First-principles data

Crystal, Space group, Functional, Lattice constant a [Å], Lattice constant b [Å], Lattice constant c [Å]
Ag2PtSr5, P-1, r²SCAN, 7.573, 8.420, 9.946